Calculated properties

compound	space group	method	result
Sr2MnO3Cl	P4/nmm	HSE06	size of the largest magnetic moment inside any manganese atomic sphere 3.28 μ_B; size of the largest magnetic moment inside any oxygen atomic sphere 0.15 μ_B
trirutile CuTa2O6	-	HSE06	size of the largest magnetic moment inside any copper atomic sphere 0.81 μ_B
Ce3Y5N8	R-3m	HSE06	size of the largest magnetic moment inside any cerium atomic sphere 0.82 μ_B
InMo4S8	F-43m	HSE06	size of the largest magnetic moment inside any molybdenum atomic sphere 0.20 μ_B
NiGa2MoO6	C2/c	HSE06	size of the largest magnetic moment inside any nickel atomic sphere 1.71 μ_B; size of the largest magnetic moment inside any molybdenum atomic sphere 1.09 μ_B
NiPO4	Cmcm	HSE06	size of the largest magnetic moment inside any nickel atomic sphere 1.99 μ_B; size of the largest magnetic moment inside any oxygen atomic sphere 0.27 μ_B
Ba2CaMnO6	C2/c	HSE06	size of the largest magnetic moment inside any manganese atomic sphere 2.46 μ_B; size of the largest magnetic moment inside any oxygen atomic sphere 0.47 μ_B
Mn6O7F5	Cm	HSE06	size of the largest magnetic moment inside any manganese atomic sphere 3.34 μ_B